First-principles data

compound & space group & method & heat of formation [eV/atom] \\
\hline
cubic TiNiRhAl & F$\bar{4}$3m, #216 & r2SCAN & -0.82 \\
triclinic SrMoF$_6$ & P$\bar{1}$, #2 & r2SCAN+U & -3.32 \\